DFT results

Calculations on a neutral In vacancy in Er3Rh2In3 [P-62m] (In-rich) with r2SCAN yield a formation energy of 1.85 eV. Calculations on tristrontium magnesium disilicate [C2/c] with r2SCAN yield an electronic permittivity by r2SCAN of 3.04. Calculations on the (001) face of Ti4Ca3SrO12 [Pm] with r2SCAN yield a surface energy of 1.20 J/m2. With r2SCAN, we obtain for a N_i center in Au3Pd4 [Immm] a binding energy of one added N atom of -1.78 eV, a volume that one added N atom takes up of 11.5 Å³ and a change of the cell's net moment with one N atom added of 0.00 μB. Calculations on the (001) face of ZrPbO4 [I41/a] with the study of adsorption in HSE06+D4 (starting from r²SCAN's structures) yield an adsorption energy of H by HSE06+D4 of -1.58 eV. With HSE06, we obtain for farringtonite-type cobalt orthophosphate [P21/c] a theoretical least direct gap of 4.74 eV, a density of 3.77 g/cm³ and an energy above competing phases of -64 meV/atom. Experimentally, it has a density of 3.8 g/cm³ (monoclinic). With r2SCAN, we obtain for the (010) surface of H-type La2Si2O7 [P-1] a surface energy of 0.81 J/m2. Calculations on Cd3Ca2Se5 [I-4m2] with r²SCAN+rVV10 yield a density of 4.37 g/cm³, an energy above competing phases of 164 meV/atom and a cohesive energy of 3.39 eV/atom. With RPBE, we obtain for Ni6NbSc [Pmm2] an adsorption energy of H by RPBE of -0.547 eV and an adsorption energy of H less that of CO by RPBE of 1.07 eV. Calculations on the (100) surface of Co5O8 [F-43m] with r2SCAN yield a work function of 5.69 eV. Calculations on CoNi3Ge4 [P21/m] with r2SCAN yield a density of 8.29 g/cm³, an energy above competing phases of 1 meV/atom, a cohesive energy of 4.50 eV/atom and a states at Fermi level of 0.32 per eV per atom. With r2SCAN, we obtain for Ag16Hg8Ge7WS32 [P1] (remark: the magnetic order is undecided) a magnetic moment of 0.03 μB/atom. Calculations on the (110) face of Nb3TiN4 [Pm-3m] with r2SCAN (remark: perhaps lowered by a distortion) yield a surface energy of 1.84 J/m2. Calculations on the (010) surface of Ti3Ta2B6 [Cmmm] with r2SCAN yield an adsorption energy of H by r2SCAN of -1.17 eV, an adsorption energy of OH by r2SCAN of -2.374 eV and an adsorption energy of H less that of OH by r2SCAN of 1.21 eV. Calculations on Ag4TeO5 [C2/c] with an optimally tuned hybrid (PBE-based, with a spin-orbit correction) yield a theoretical excess of the least direct gap over the band gap, by the optimally tuned hybrid of 0.00 eV. With the study of doping limits (r²SCAN, against HSE06's band edges), we obtain for Na3AlTe3 [P21/c] a n-type doping limit below the conduction-band bottom of 0.75 eV. With r2SCAN, we obtain for SnBeAg2S4 [I-4] a density of 4.61 g/cm³, an energy above competing phases of 2 meV/atom and a cohesive energy of 3.61 eV/atom. With r2SCAN, we obtain for Sn3Hg8Ba3 [Immm] a density of 9.72 g/cm³, an energy above competing phases of 40 meV/atom, a cohesive energy of 1.84 eV/atom and a states at Fermi level of 0.42 per eV per atom. Calculations on inverse spinel NiFe2O4 [Imma] with r²SCAN+U+rVV10 yield a magnetic moment of 0.29 μB/atom. When NiFe2O4 (spinel, Fd-3m) is measured, the saturation moment per atom is 0.314 μB. Calculations on neodymium(III) tungstate [C2/c] with HSE06 (remark: 4f moments left out) yield a magnetic moment of 0.00 μB/atom. With r²SCAN+rVV10, we obtain for Y6Ni2Cu [P-62m] a magnetic moment of 0.00 μB/atom. With r2SCAN, we obtain for Ni5Fe4 [I4/mmm] a shear modulus of 84 GPa and a Young's modulus of 220 GPa. Calculations on the (110) face of Ag4Sc [I4/m] with r2SCAN yield a surface energy of 1.34 J/m2. With r2SCAN, we obtain for TiCa48Ge7O64 [Fm-3m] a volume of 13.8 Å³/atom.